Calculated properties

Q: What does PET-OMat-S (machine-learned potential) give for SrCa2In2As4 (C2/m, no. 12)?
A: The volume is 29.8 Å³ per atom.

Task: estimate the DFT (LDA) result for Se3S (P1, no. 1) (remark: doubtful: it includes the strain energy of another functional's geometry).
Answer: energy of mixing from Se and S in the C2221 structure 22.68 meV/atom

Q: What does DFT-PBEsol give for Cs2Na2LiBr5 (C2/m, no. 12) (remark: doubtful: the cell and its end members may not have kept one structure)?
A: The energy of mixing from Cs2Li3Br5 and Cs2Na3Br5 in the C2/m structure is 30.52 meV/atom.

Q: What does rVV10 give for a neutral missing selenium atom (Va_Se) (site 3 of 9) in MoV4SSe9 (R3m, no. 160) (45-atom host supercell)?
A: The density of states within about 0.4 eV of the Fermi level is 0.416 states/eV per atom, the spin polarisation near the Fermi level is -25.57 %, the net spin moment of the cell is 9.567 μB and the largest spin moment on one atom is 0.920 μB.